Within HSE06+D3(BJ), ordered HfSSe0.25Te0.75 [P1] (remark: doubtful: the average over energy may be far from the value at the Fermi level itself, and can even change the other way) is found to have a density of states within about 0.4 eV of the Fermi level of 0.099 states/eV per atom.